Computed values

LaScPd₂ in No. 123, (110) surface, d_slab = 9.5 Å by HSE (remark: doubtful: it includes the strain energy of another functional's geometry) -> surface energy 0.8 J/m2
In2BiTe in Cmcm, (001) surface, 15.3 Å film by PET-OMat-S (machine-learned potential) -> surface energy 0.2 J/m2
Ni2AuIn in I-4m2, (100) surface, 3.8 Å film by HSE (remark: doubtful: it includes the strain energy of another functional's geometry) -> surface energy 1.0 J/m2
La₅RuSn₂ in No. 55, (010) surface, d_slab = 6.2 Å by HSE12s (remark: doubtful: it includes the strain energy of another functional's geometry) -> surface energy 0.8 J/m2